First-principles data

Task: estimate the GGA-PBE result for the (100) surface plane of tetragonal LaSi2TaO8 (I-4m2, No. 119) (10.3 Å thick film) (remark: doubtful: it includes the strain energy of another functional's geometry).
Answer: specific surface energy 0.36 J/m2

Task: estimate the PET-OMat-S (machine-learned potential) result for the (010) surface plane of monoclinic NiAl2 (P2_1/m, No. 11) (7.0 Å thick film).
Answer: specific surface energy 1.12 J/m2

Q: What does LDA give for the (11-20) surface plane of trigonal ordered InP0.5Sb0.5 (P3m1, No. 156) (6.5 Å thick film)?
A: The specific surface energy is 0.52 J/m2.

Q: What does WC give for the (100) surface plane of monoclinic ordered W0.5Mo0.5Si2 (C2/m, No. 12) (3.9 Å thick film) (remark: doubtful: it includes the strain energy of another functional's geometry)?
A: The specific surface energy is 2.54 J/m2.

Q: What does SevenNet-0 (machine-learned potential) give for the (110) surface plane of tetragonal AgNiAl (I4mm, No. 107) (4.2 Å thick film)?
A: The specific surface energy is 1.42 J/m2.

Q: What does GGA-PBE give for the (110) surface plane of rock-salt zirconium(III) nitride (4.9 Å thick film)?
A: The specific surface energy is 2.66 J/m2.

Q: What does GGA-PBE give for the (010) surface plane of monoclinic PdSeS (P2_1/c, No. 14) (5.8 Å thick film) (remark: doubtful: it includes the strain energy of another functional's geometry)?
A: The specific surface energy is 0.29 J/m2.

Task: estimate the EAM (force field) result for the (110) surface plane of orthorhombic Fe2PtNi (Pmmm, No. 47) (6.3 Å thick film).
Answer: specific surface energy 2.13 J/m2

Q: What does RPBE give for the (110) surface plane of L10 NiFe (P4/mmm, No. 123) (7.0 Å thick film) (remark: doubtful: it includes the strain energy of another functional's geometry)?
A: The specific surface energy is 2.06 J/m2.

Q: What does GGA-PBE give for the (110) surface of MnFeB8 (P2/m) (7.5 Å film)?
A: The specific surface energy is 1.76 J/m2.

Task: estimate the MACE-MPA-0 (machine-learned potential) result for the (110) surface plane of orthorhombic PdNiGeSi (Pmm2, No. 25) (7.1 Å thick film).
Answer: specific surface energy 0.65 J/m2

Task: estimate the LDA result for the (110) surface plane of half-Heusler MnNiAs (4.0 Å thick film) (remark: doubtful: it includes the strain energy of another functional's geometry).
Answer: specific surface energy 1.78 J/m2

Q: What does GGA-PBE give for the (100) surface of PbSi4Ge5 (I-4m2) (4.1 Å film)?
A: The specific surface energy is 0.63 J/m2.

Q: What does GGA-PBE give for the (010) surface of GeSnO4 (Cmmm) (10.0 Å film)?
A: The specific surface energy is 1.00 J/m2.

Task: estimate the GGA-PBE result for the (10-10) surface plane of rhombohedral Zr2CO (R-3m, No. 166) (5.7 Å thick film).
Answer: specific surface energy 2.49 J/m2

Task: estimate the SCAN result for the (001) surface plane of B20 cobalt monogermanide (P2_13, No. 198) (9.1 Å thick film) (remark: doubtful: it includes the strain energy of another functional's geometry).
Answer: specific surface energy 1.52 J/m2

Q: What does GGA-PBEsol give for the (11-20) surface plane of hexagonal AlV (P-6m2, No. 187) (8.2 Å thick film)?
A: The specific surface energy is 2.16 J/m2.

Q: What does GGA-PBEsol give for the (001) surface plane of rutile vanadium(IV) oxide (P4_2/mnm, No. 136) (5.4 Å thick film) (remark: doubtful: it includes the strain energy of another functional's geometry)?
A: The specific surface energy is 1.31 J/m2.

Q: What does GGA-PBE give for the (001) surface of MgZnO2 (I41/amd) (10.6 Å film) (remark: doubtful: it includes the strain energy of another functional's geometry)?
A: The specific surface energy is 0.65 J/m2.

Q: What does r²SCAN give for the (11-20) surface plane of trigonal GaAl2Sb3 (P3m1, No. 156) (8.7 Å thick film)?
A: The specific surface energy is 0.61 J/m2.

Task: estimate the GGA-PBE result for the (11-20) surface of NbWCN (P3m1) (5.9 Å film).
Answer: specific surface energy 3.14 J/m2

Q: What does LDA give for the (110) surface plane of B2 caesium chloride (11.2 Å thick film)?
A: The specific surface energy is 0.24 J/m2.

Q: What does LDA give for the (0001) surface plane of hexagonal Mo3InTe3 (P6_3/m, No. 176) (6.8 Å thick film) (remark: doubtful: it includes the strain energy of another functional's geometry)?
A: The specific surface energy is 1.02 J/m2.

Task: estimate the MACE-MPA-0 (machine-learned potential) result for the (10-11) surface plane of rhombohedral dimolybdenum nitride (Mo2N) (R-3m, No. 166) (12.3 Å thick film).
Answer: specific surface energy 1.72 J/m2

Q: What does LDA give for the (111) surface plane of cubic VAg3 (Pm-3m, No. 221) (4.8 Å thick film) (remark: doubtful: it includes the strain energy of another functional's geometry)?
A: The specific surface energy is 1.49 J/m2.

Task: estimate the GGA-PBEsol result for the (110) surface plane of B2 ScAg (12.0 Å thick film).
Answer: specific surface energy 1.30 J/m2

Q: What does GGA-PBE give for the (100) surface plane of orthorhombic TaW (Cmmm, No. 65) (14.4 Å thick film) (remark: doubtful: it includes the strain energy of another functional's geometry)?
A: The specific surface energy is 3.52 J/m2.

Q: What does PET-OMat-S (machine-learned potential) give for the (11-20) surface of CrNiTe2 (P-3m1) (6.0 Å film)?
A: The specific surface energy is 0.50 J/m2.

Q: What does BLYP give for the (100) surface plane of monoclinic CoNbO4 (C2/m, No. 12) (17.3 Å thick film) (remark: doubtful: it includes the strain energy of another functional's geometry)?
A: The specific surface energy is 1.10 J/m2.

Task: estimate the GGA-PBEsol result for the (11-20) surface plane of hexagonal ordered Hf0.25Zr0.75 (P-6m2, No. 187) (4.8 Å thick film).
Answer: specific surface energy 1.86 J/m2

Q: What does LDA give for the (0001) surface plane of hexagonal yttrium(III) oxide (P-3m1, No. 164) (17.4 Å thick film) (remark: doubtful: it includes the strain energy of another functional's geometry)?
A: The specific surface energy is 1.12 J/m2.
When Y2O3 (cubic, Ia-3) is measured, the mean surface energy is 1.66 J/m² (surface enthalpy).

Task: estimate the GGA-PBE result for the (001) surface plane of cubic palladium ditelluride (PdTe2) (Pa-3, No. 205) (6.6 Å thick film) (remark: doubtful: it includes the strain energy of another functional's geometry).
Answer: specific surface energy 0.12 J/m2